Simulation summary

At the r²SCANh level, ordered PbS0.25Te0.25Se0.5 (space group P4/mmm, #123) (remark: doubtful: it includes the strain energy of another functional's geometry) shows a Pb4STe3–Pb4SSe3 mixing energy (P4/mmm endmembers as reference) of 8.001 meV atom⁻¹.
According to MS0, Bi incorporated on the Ni sublattice in Cs2Ni3S4 (space group P6_3/mmc, #194) (1 in 12) (remark: doubtful: it includes the strain energy of another functional's geometry) has a ΔE_sub of 2.31 eV.
At the MACE-MPA-0 (machine-learned potential) level, the (10-10) face of La3MnGa3Ge2 (space group P-62m, #189) (12.4 Å film) (remark: not the ground state) shows a specific surface energy of 0.81 J/m².
At the DFT (LDA) level, the (100) face of ThCr2Si2-type SrRh2As2 (6.0 Å film) shows a near-Fermi-level density of states (DOS, window half-width ≈ 0.2 eV) of 0.702 states/eV per atom.